First-principles data

ordered In$_{0.5}$Al$_{1.5}$BN$_{3}$ in P3m1, no. 156, pressure: 10 GPa | HSE06@PBE | calculated band gap 2.3 eV